## Zr2Cu (I4/mmm), (102) surface
r²SCAN results
surface energy: 1.9 J/m2

## K3MoF6 (Fm-3m, #225), (111) facet
r2SCAN+U results
remark: perhaps lowered by a distortion
surface energy: 0.3 J/m2